Formula & System & Method & Remark & Result \\
\hline
amorphous HfO2 surface at a coverage of 6.7 OH per nm² & Si atom (bonded to 4 Cl, and to 2 O of the surface) of intact adsorbed SiCl4, at a coverage of 0.84/nm² & r²SCAN+rVV10 & one small patch, and a learned potential made the glass; at best metastable, as a reacted form is lower & Si-Cl bond length (min) 2.14 Å; length of the longest silicon–chlorine bond 2.32 Å; length of the shortest bond from silicon to surface oxygen 1.78 Å; distance from Si to the farthest surface O atom bonded to it 1.81 Å; vertical position with respect to the top non-H surface atom prior to adsorption 0.1 Å \\
bare Rh(111) & Si atom (in Cl2Si; bonded to 2 Cl, and to 3 Rh of the surface; one of 2 alike) of reacted Si2Cl6 (split into 2 × Cl2Si (on Rh) and 2 × Cl (on Rh)), coverage 1.01 per nm² & r²SCAN+rVV10 & other products may be lower & Si-Cl bond length (min) 2.05 Å; length of the longest silicon–chlorine bond 2.15 Å; length of the shortest bond from silicon to surface rhodium 2.24 Å; distance from Si to the farthest surface Rh atom bonded to it 2.84 Å; vertical position with respect to the top non-H surface atom prior to adsorption 1.9 Å \\